[r2SCAN+rVV10] (101̄)-oriented monoclinic La₄GeSbTe₂ surface [P2/m]: surface formation energy = 0.68 J/m²
[HSE] orthorhombic DyICl₂ [Cmcm] (remark: 4f levels left out): theoretical smallest valence-to-conduction band separation at the same k-point = 3.57 eV, theoretical energy gap including spin-orbit interaction = 3.20 eV
[anisotropic Eliashberg theory in r2SCAN] LaNbSi3 [I4mm]: anisotropic Eliashberg Tc (r2SCAN) = 10.8 K
[HSEsol] BaCaGa4O8 [P-31m]: theoretical smallest valence-to-conduction band separation at the same k-point = 4.62 eV, density = 5.18 g/cm3, signed distance to the hull of all other phases (positive above) = -3 meV per atom